According to DD-RSH-CAM, the Y_Mo defect in 2H-molybdenum disulfide has a distance from the Y atom to its nearest neighbour, S (charge 0) of 2.57 Å and a displacement of the Y atom from the lattice site (charge 0) of 0.03 Å.